Simulation summary

| formula | symmetry | system | method | result |
|---|---|---|---|---|
| LiIrF6 | R-3, #148 | point defect Li_Ir×, 32-atom cell | HSE06 hybrid DFT | electronic DOS in a window of about ±0.4 eV centered on the Fermi energy 0.119 states/eV per atom; near-EF spin polarization -99.72 %; M_tot per cell 4 μ_B; max. atomic spin moment ms 1.231 μ_B |
| orthorhombic Pt3Si | - | point defect Au_Pt (10-fold site), 4.17% Au | GGA-PBEsol | electronic DOS in a window of about ±0.4 eV centered on the Fermi energy 0.290 states/eV per atom |
| A15 Nb3Ir | - | point defect Re_Ir, 1 in 8 | TM | electronic DOS in a window of about ±0.4 eV centered on the Fermi energy 0.724 states/eV per atom |
| TaPt | P4/nmm, #129 | - | DFT-LDA | electronic DOS in a window of about ±0.4 eV centered on the Fermi energy 0.513 states/eV per atom |
| La5In3O | Fmmm, #69 | point defect Pb_In (9-fold site), 1 in 12 | HSE06 hybrid DFT | electronic DOS in a window of about ±0.4 eV centered on the Fermi energy 0.650 states/eV per atom |
| Hf4SnSe8Te2 | P3m1, #156 | point defect As_Te (site 1 of 2), 1 in 6 | rVV10 | electronic DOS in a window of about ±0.4 eV centered on the Fermi energy 0.182 states/eV per atom |
| RhNiCu2Al4 | Amm2 | neutral Rh vacancy, 32-atom cell | r2SCAN+SOC | electronic DOS in a window of about ±0.4 eV centered on the Fermi energy 0.282 states/eV per atom |
| IrCu | Fddd, #70 | - | GGA-PBEsol | electronic DOS in a window of about ±0.4 eV centered on the Fermi energy 0.936 states/eV per atom; VRH shear modulus G 94.53 GPa; modulus of elasticity (Hill average) 254.0 GPa; ν_VRH 0.344; longitudinal wave speed cL in a polycrystal 4.894 km/s; vt (polycrystal) 2.389 km/s |